Crystal	Case	Functional	Remark	Lowest removal energy found among the sites, with any ligands supplied by the surface [eV]
Al(110) slab, initially bare, with Cl surface coverage of 13.3 atoms per square nanometre	removal of one surface atom as AlCl3(g), 0.90 nm² surface cell	rev-vdW-DF2//r²SCAN+rVV10	not checked against measurements; a rebuilt layer, which a real surface needn't reach; an upper bound	0.84